Crystal	Space group	Method	V/N [Å³ per atom]
AcAgBi2	P4/nmm, tetragonal	r2SCAN+rVV10	30
Li2SrSiTe4	I-42m	HSE06+D3	28
CaTi3O7	Pnma, orthorhombic	r2SCAN+U	13
HgCdAsBr	Pmma, orthorhombic	r2SCAN+rVV10	30
ScIBr2	C2/m, monoclinic	r2SCAN+rVV10	33
Ac2HgIn	Pmma, orthorhombic	r2SCAN	34
CaAl2Se2S2	Cccm, orthorhombic	HSE06	24
TlIn2I3	Cmcm, orthorhombic	r2SCAN+rVV10	37